Computed values

BaSrSb in P4/nmm / HSE12s+SOC / density of states within about 0.2 eV of the Fermi level 1.437 states/eV per atom
TlScF6 in #148, +3.6% uniaxial strain along [0001] / vdW-DF2 / volume 15.3 Å³ per atom
CoGa2Se4 in #121, +0.75% biaxial strain in the (001) plane / PBEsol / volume 23.0 Å³ per atom
Mg2LaHg2 in #69 / PET-OMat-S (machine-learned potential) / volume 25.7 Å³ per atom